Simulation summary

According to optB88-vdW, AlPt₄Sc₂Si₃ [P-4m2, tetragonal] has a density of states within about 0.4 eV of the Fermi level of 0.535 states/eV per atom.
According to HSEsol, neutral antisite Ge on the Ni sublattice (12-fold site) in Ni₃BaGe₂ [P6₃/mmc, hexagonal] (36-atom host supercell) has a density of states within about 0.4 eV of the Fermi level of 0.455 states/eV per atom.
According to HSE06, the neutral P self-interstitial in ZrYP₂ [R-3m, rhombohedral] (28-atom host supercell) has a density of states within about 0.4 eV of the Fermi level of 0.301 states/eV per atom.
According to r2SCAN, a neutral Ga-on-Pd antisite (site 5 of 5) in VPd14Ga [P4/mmm] (32-atom cell) has a density of states within about 0.4 eV of the Fermi level of 0.885 states/eV per atom.
According to AM05, RuNiBaGe₂ [I-4m2, tetragonal] has a density of states within about 0.4 eV of the Fermi level of 0.401 states/eV per atom.
According to PBEsol, a neutral vacancy on the Mo sublattice in MoW₂Nb₂Ta [Amm2, orthorhombic] (24-atom host supercell) has a density of states within about 0.4 eV of the Fermi level of 0.802 states/eV per atom.
At the LDA level, Al₃Mo₄ [I4/mmm, tetragonal] shows a density of states within about 0.4 eV of the Fermi level of 0.535 states/eV per atom.
According to HSE06, Br on the F site (2-fold site) in Ag₃FeF₇ [Cmmm, orthorhombic] (14.3% Br substitution) (remark: not the ground state) has a density of states within about 0.4 eV of the Fermi level of 0.123 states/eV per atom, a spin polarisation near the Fermi level of 99.55 %, a net spin moment of the cell of 4 μB and a largest spin moment on one atom of 4.135 μB.
According to r2SCAN, a neutral vacancy on the Mg sublattice (site 2 of 3) in SnMg₄Sr₂Ge₃ [P-4m2, tetragonal] (30-atom host supercell) has a density of states within about 0.4 eV of the Fermi level of 0.341 states/eV per atom.
At the vdW-DF3-opt2 level, pyrite-type FeTe2 [Pa-3] shows a density of states within about 0.4 eV of the Fermi level of 1.122 states/eV per atom.
At the HSE06 level, a neutral C interstitial in Hf2CN [R3m] (28-atom cell) shows a density of states within about 0.4 eV of the Fermi level of 0.222 states/eV per atom.
According to HISS, Mo₃W₃TaN₇ [Cm, monoclinic] has a density of states within about 0.4 eV of the Fermi level of 0.388 states/eV per atom.
At the r2SCAN level, C substituting for P in BaPt2P [I41/amd] (1 in 8) shows a density of states within about 0.4 eV of the Fermi level of 0.324 states/eV per atom.
According to MGGAC, Nb on the vanadium site (site 2 of 2) in Rh₅MoV₄ [P4/mmm, tetragonal] (12.5% Nb substitution) has a density of states within about 0.4 eV of the Fermi level of 0.968 states/eV per atom.
According to PBEsol, neutral antisite Ag on the Zn sublattice (site 2 of 3) in Zn₄Ag₃MgBa₂ [P-4m2, tetragonal] (30-atom host supercell) has a density of states within about 0.4 eV of the Fermi level of 0.544 states/eV per atom.
According to PBEsol+SOC, a neutral vacancy on the Mg sublattice (site 2 of 5) in MnMg₁₅ [P-6m2, hexagonal] (48-atom host supercell) has a density of states within about 0.4 eV of the Fermi level of 0.459 states/eV per atom, a net spin moment of the cell of 11.29 μB, a largest spin moment on one atom of 3.671 μB and a largest orbital moment on one atom, in size of 0.024 μB.
According to r²SCAN+D3(BJ), Al₈SiCN₄S₂ [Amm2, orthorhombic] has a density of states within about 0.4 eV of the Fermi level of 0.102 states/eV per atom.
According to r2SCAN, Li on the Ti site in dititanium carbide [I4₁/amd, tetragonal] (1 of 16 replaced) has a density of states within about 0.4 eV of the Fermi level of 0.569 states/eV per atom.
At the vdW-DF3-opt1 level, neutral interstitial N in Pd₉Y₂La [P4/mmm, tetragonal] (24-atom host supercell) shows a density of states within about 0.4 eV of the Fermi level of 0.262 states/eV per atom.
According to SG4, a neutral Sb vacancy (site 3 of 3) in AgSn2Sb3 [Cc] (36-atom cell) has a density of states within about 0.4 eV of the Fermi level of 0.246 states/eV per atom.
At the HSE03 level, Cu₃NiCo₆ [P3m1, trigonal] shows a density of states within about 0.4 eV of the Fermi level of 0.377 states/eV per atom, a spin polarisation near the Fermi level of -36.67 % and a largest spin moment on one atom of 2.146 μB.
At the HSE06 level, AgGa6 [P4/mmm] shows a density of states within about 0.4 eV of the Fermi level of 0.314 states/eV per atom.
At the HISS level, RuSc₂MgC [P4/mmm, tetragonal] shows a density of states within about 0.4 eV of the Fermi level of 0.204 states/eV per atom.
According to PBEsol, neutral antisite Mg on the Mo sublattice in Rh₂MoMg [P4/mmm, tetragonal] (32-atom host supercell) has a density of states within about 0.4 eV of the Fermi level of 0.624 states/eV per atom.